First-principles data

An O atom (bonded to 1 In and 3 Zn; 3.05 Å from the defect) at an O vacancy holding one H (charge +1; as H on metal; the missing O was bonded to 1 In and 2 Zn; nearest metals Zn at 1.7 Å, Zn at 1.7 Å, Zn at 2.8 Å, In at 3.0 Å and In at 3.3 Å) in In-Ga-Zn oxide (amorphous, 1:1:4 metal atomic ratio) was studied in DFT-r2SCAN (remark: such values missed their lab check; a learned potential made the glass; includes a lasting rearrangement of the glass), where its C_Q(¹⁷O) equals 1.12 MHz and its asymmetry η_Q of the quadrupole coupling tensor equals 0.54. a single oxygen atom adsorbed on a suspended SnO monolayer was studied in rev-vdW-DF2 (remark: at one charge the adatom has sunk in, nearly as a split interstitial; such values missed their lab check), where its (2-/0) thermodynamic transition level above the valence band edge equals 2.07 eV, its (2-/0) thermodynamic transition level below the conduction band edge equals 0.98 eV and its ε(0/-2) − E_vac equals -3.51 eV. A Be dopant on a Ga site (BeGa) in beta-Ga2O3 in C2/m, #12 (tetrahedral Ga site, charge +1, no free-carrier scattering, 1e20 defects/cm³) was studied in PBEsol (partly with r2SCAN force constants) + T-matrix and Boltzmann transport (remark: the same calculation in r2SCAN missed its lab check on dopants that give free carriers; the longest shear waves are probably too slow), where its average phonon-defect relaxation rate 1/τ at 1 THz, mass mismatch only equals 0.065 ns⁻¹. tetragonal (P42/nmc) Hf0.5Zr0.5O2 with Y on 12.5% of the cation sites and compensating vacancies on 3.12% of the O sites (clamped to the polar phase's (001) plane at +2% biaxial strain, in its own lowest orientation, one quasi-random Hf14Zr14Y4O62 cell) was studied in r2SCAN+rVV10 (remark: this method missed its lab check; the tetragonal cell is distorted, and is tetragonal only on average), where its ΔE vs. polar Pca21 film equals 13.9 meV per formula unit. An O atom (bonded to 1 In, 1 Ga and 1 Zn; to 1 In, 1 Ga and 2 Zn without the defect; 3.32 Å from the defect) at an O vacancy (charge +2; the missing O was bonded to 3 In; nearest metals In at 2.3 Å, In at 2.5 Å, In at 2.8 Å, In at 3.0 Å and In at 3.1 Å) in In-Ga-Zn oxide (amorphous, 4:1:1 metal atomic ratio) was studied in HSE06 on r2SCAN geometries (remark: such values missed their lab check; a learned potential made the glass), where its C_Q(¹⁷O) equals 3.54 MHz. An O atom (bonded to 4 Zn; 2.86 Å from the defect) at an O vacancy with one H 2.3 Å away (charge -1; as H on metal; the missing O was bonded to 2 Ga and 1 Zn; the metals nearest to the vacant site are Ga at 1.6 Å, Ga at 1.8 Å, Zn at 2.5 Å, Zn at 2.9 Å and Zn at 3.3 Å) in Ga-Zn-O in the amorphous phase (Ga:Zn at. ratio 1:5) was studied in DFT-r2SCAN (remark: such values missed their lab check; a learned potential made the glass; metals trap two of the electrons, and in HSE06 such forms are almost never as stable as charge +1; the sign means little, as η is near 1), where its C_Q(¹⁷O) equals 1.27 MHz and its asymmetry η_Q of the quadrupole coupling tensor equals 0.95. Ga-Zn-O in the amorphous phase (Ga:Zn at. ratio 2:1) (defect-free, quenched sample 8) was studied in LAK ΔSCF on r2SCAN geometries (remark: such values missed their lab check; a learned potential made the glass), where its shift in the mean binding-energy separation (O 1s minus Ga 2p) with respect to crystalline β-Ga2O3 equals -0.02 eV and its change in the site-averaged binding-energy spacing ΔE_B(O 1s − Zn 2p) on going from crystalline ZnO to the sample equals 0.02 eV. Within r2SCAN ΔSCF on r2SCAN+rVV10 geometries, a surface Si atom (bonded to 3 Ge, and to C of the adsorbate; 0.4 Å below the adsorbate-free surface's top heavy atom) beside reacted GaEt3 (split into C4H10Ga (on Ge) and C2H5 (on Si)) on bare Si0.5Ge0.5(100), with buckled dimers (p(2×2)) (coverage 0.82 per nm²) (remark: its lab check passed, but had no case like this; one random arrangement of the alloy; other products may be lower) is found to have a binding energy E_b of the silicon 2p3/2 level with respect to the vacuum level of the surface without adsorbates (calibrated to one measured line) of 104.24 eV, a Si 2p3/2 CLS relative to the substrate component of 0.03 eV, a Si 2p3/2 CLS in the initial-state approximation, relative to the substrate peak of -0.12 eV and a final-state contribution to the Si 2p3/2 core-level shift relative to the substrate peak of 0.15 eV. Within ωB97M-V//ωB97X-D3(BJ), the gas-phase ligand exchange Ru(EtCp)(dmpd) + AlCl3 → Ru(EtCp)Cl + Al(dmpd)Cl2 (dmpd: 2,4-dimethylpentadienyl) (remark: not checked against measurements) is found to have a ΔH of reaction at 298 K of 169.8 kJ mol⁻¹, a Gibbs free energy change for the reaction at 100 °C and 1 bar of 151.1 kJ mol⁻¹, a Gibbs free energy change for the reaction at 200 °C and 1 bar of 147.3 kJ mol⁻¹, a Gibbs free energy change for the reaction at 300 °C and 1 bar of 143.7 kJ mol⁻¹ and a Gibbs free energy change for the reaction at 400 °C and 1 bar of 140.3 kJ mol⁻¹. The reaction Zr* + 4 F* + 4 HCOOH(g) → Zr(HCOO)4(g) + 4 HF(g) at the added Zr atom (originally bonded to 6 F) on β-ZrF4(100) with one ZrF4 adunit (1.54 nm² cell) was studied in RPBE//r2SCAN+rVV10 (remark: r2SCAN+rVV10 missed its lab check on which materials etch), where its ΔE_overall per atom removed equals 1.64 eV. gaseous SnCl3(StBu) (name: (tert-butanethiolato)trichlorotin) was studied in G0W0@ωB97X-D3(BJ)//ωB97X-D3(BJ) (remark: not checked against measurements), where its electron binding energy of occupied level 8, numbered downward from the highest with degenerate levels taken together equals 13.7 eV, its electron binding energy of occupied level 9, numbered downward from the highest with degenerate levels taken together equals 14.5 eV, its electron binding energy of occupied level 10, numbered downward from the highest with degenerate levels taken together equals 15.8 eV, its electron binding energy of occupied level 11, numbered downward from the highest with degenerate levels taken together equals 16.0 eV, its electron binding energy of occupied level 12, numbered downward from the highest with degenerate levels taken together equals 16.9 eV and its electron binding energy of occupied level 13, numbered downward from the highest with degenerate levels taken together equals 18.6 eV. Within r2SCAN+rVV10, the ligand transfer F* + GaCl3 → Cl* + GaFCl2, which hands Cl to a top In atom (originally bonded to 3 O and 3 F) on fluorinated (111) facet of bixbyite In2O3 carrying 3.4 F per square nanometre (1.78 nm² cell) (remark: this method missed its lab check on barriers; a higher saddle may lie on the way) is found to have a transition-state energy relative to the separated reactants of -0.91 eV and a backward barrier from the adsorbed product state of 1.48 eV.